Q: What does ωB97X-D3(BJ) give for gaseous Te(NH2)(OtBu)⁺ (doublet, cation of: amido(tert-butoxo)tellurium)?
A: The Te–N distance is 1.925 Å, the Te–O distance is 1.877 Å and the ∠N–Te–O is 92 °.